Compound & Space group & Functional & Result \\
\hline
Zr2CoRu & P4/mmm & r2SCAN meta-GGA & average Zr Bader charge 1.45 e; average Co Bader charge -1.27 e; average Ru Bader charge -1.63 e \\
Bi₂Cu(SeO₃)₄ & #14 & r²SCAN+U & average Bi Bader charge 2.12 e; average Cu Bader charge 1.24 e; average Se Bader charge 2.07 e; average O Bader charge -1.15 e \\
Rh₃Ga & #44 & r2SCAN meta-GGA & average Rh Bader charge -0.21 e; average Ga Bader charge 0.63 e \\
TiCo₆Al₅ & #65 & r2SCAN meta-GGA & average Ti Bader charge 1.38 e; average Co Bader charge -1.84 e; average Al Bader charge 1.93 e \\
KSb₃O₄Br₂ & #38 & r2SCAN meta-GGA & average K Bader charge 0.84 e; average Sb Bader charge 1.92 e; average O Bader charge -1.29 e; average Br Bader charge -0.71 e \\
IrPt₅Zn₆ & #10 & r2SCAN meta-GGA & average Ir Bader charge -0.66 e; average Pt Bader charge -0.66 e; average Zn Bader charge 0.66 e \\
strontium zinc niobate & #164 & r2SCAN meta-GGA & average Sr Bader charge 1.65 e; average Zn Bader charge 1.41 e; average Nb Bader charge 2.83 e; average O Bader charge -1.34 e \\
C₁₆H₁₄F₂N₂O₂ & #2 & r²SCAN+rVV10 & average C Bader charge 0.30 e; average H Bader charge 0.13 e; average O Bader charge -1.25 e; average N Bader charge -1.34 e; average F Bader charge -0.67 e \\
La₂Rh₃GaSi₄ & #115 & r2SCAN meta-GGA & average La Bader charge 1.55 e; average Rh Bader charge -1.23 e; average Ga Bader charge 0.06 e; average Si Bader charge 0.13 e \\
Sc₂PdZn₃ & #69 & r2SCAN meta-GGA & average Sc Bader charge 1.54 e; average Pd Bader charge -1.36 e; average Zn Bader charge -0.58 e \\
Sc₈As₄PS₃ & #166 & r2SCAN meta-GGA & average Sc Bader charge 1.67 e; average As Bader charge -1.74 e; average P Bader charge -1.86 e; average S Bader charge -1.52 e \\
NaLiB₂N₂H₁₀ & #2 & r²SCAN+rVV10 & average Na Bader charge 0.88 e; average Li Bader charge 0.89 e; average B Bader charge 1.94 e; average N Bader charge -1.49 e; average H Bader charge -0.27 e \\
Mg2Pt2In & C2/c & r2SCAN meta-GGA & average Mg Bader charge 1.60 e; average Pt Bader charge -1.72 e; average In Bader charge 0.24 e \\
Ca₃Au₃Zn & #12 & r2SCAN meta-GGA & average Ca Bader charge 1.41 e; average Au Bader charge -1.40 e; average Zn Bader charge 0.00 e \\
LiSc₅S₈ & #216 & r2SCAN meta-GGA & average Li Bader charge 0.89 e; average Sc Bader charge 1.89 e; average S Bader charge -1.29 e \\
La₃Ir₃Ga₈ & #71 & r2SCAN meta-GGA & average La Bader charge 1.47 e; average Ir Bader charge -1.18 e; average Ga Bader charge -0.11 e \\
K₂TlPaTe₄ & #10 & r²SCAN+rVV10 & average K Bader charge 0.80 e; average Tl Bader charge 0.43 e; average Pa Bader charge 1.91 e; average Te Bader charge -0.98 e \\
Sr₂Ca₃LaTe₆ & #12 & r²SCAN+rVV10 & average Sr Bader charge 1.45 e; average Ca Bader charge 1.46 e; average La Bader charge 1.61 e; average Te Bader charge -1.48 e \\
BaYTe2F & P4/mmm & r²SCAN+rVV10 & average Ba Bader charge 1.46 e; average Y Bader charge 2.05 e; average Te Bader charge -1.33 e; average F Bader charge -0.85 e \\
TaNi₂Te₃ & #11 & r²SCAN+rVV10 & average Ni Bader charge -0.17 e; average Ta Bader charge 1.37 e; average Te Bader charge -0.35 e \\
CaCeAg₂Cl₈ & #10 & r²SCAN+rVV10 & average Ag Bader charge 0.69 e; average Ca Bader charge 1.60 e; average Ce Bader charge 2.19 e; average Cl Bader charge -0.65 e \\
MnScGaS₄ & #62 & r2SCAN meta-GGA & average Mn Bader charge 1.31 e; average Sc Bader charge 1.91 e; average Ga Bader charge 1.33 e; average S Bader charge -1.14 e \\
C₂₂H₁₄Cl₂F₄N₆O₂Zn & #5 & r²SCAN+rVV10 & average F Bader charge -0.69 e \\
HfNiGa₂ & #107 & r2SCAN meta-GGA & average Hf Bader charge 1.52 e; average Ni Bader charge -0.87 e; average Ga Bader charge -0.32 e \\